Computed values

tetragonal Zr8Ru3Zn (P4/mmm) | MACE-MPA-0 (machine-learned potential) | volume: 19.5 Å³ per atom